Simulation summary

Compound, Case, Method, Remark, log10(k/s⁻¹) from the adsorbed state at 400 °C
amorphous SiO2 with 4.1×10¹⁴ OH/cm², "reaction MoOF4 → MoOF3* + F* at a full inhibitor layer of acetic acid (bound by AcOH + OH* → C2H3O2* + H2O; 3.4 per nm²), less one molecule per cell,, 1.45 nm² surface unit cell, gas-phase pressure of 10 Pa", transition-state theory on ωB97M-V//r2SCAN+rVV10, not checked against measurements; one patch of a glass that a learned potential made; the slab has a lower form; with estimated vibrations, 1.7